Calculated properties

At the r2SCAN+rVV10 level, trigonal ordered W₀.₅Mo₀.₅Se₀.₅S₁.₅ (P3m1) shows an average Bader volume of W of 12.8 Å³, an average Bader volume of Mo of 12.9 Å³, an average Bader volume of Se of 22.9 Å³ and an average Bader volume of S of 21.2 Å³.